Simulation summary

parallel bilayer of GaSe-type AlSe on GaSe sliding from AbbA BccB to AbbA CaaC stacking, sites labeled bottom to top, uppercase for anions and lowercase for cations, strained to the same lattice parameter by rev-vdW-DF2 (remark: not checked against measurements) → in-plane lattice constant 3.769 Å, change in the electrostatic potential rise from the vacuum below to the vacuum above 26.5 mV, 2D switchable OOP polarization (half the absolute change in dipole moment per area) 0.117 pC/m